GeSiTe₃ (No. 162) by r2SCAN+D4 => shear modulus G 13 GPa, Young's modulus 33 GPa
Fe₆Ga₆Mn (No. 71) by r2SCAN => shear modulus G 69 GPa, Young's modulus 176 GPa